## Ge (P43212)
GFN1-xTB (tight binding) results
incompressibility: 59 GPa
experiment: bulk modulus 76 GPa (Ge-III, st12, pressure derivative fixed at 5, compression)

## Fe3Zn (#221), constrained to the Fe3Ag lattice
DFT-LDA results
remark: doubtful
net magnetic moment μ: 1.7 μB per atom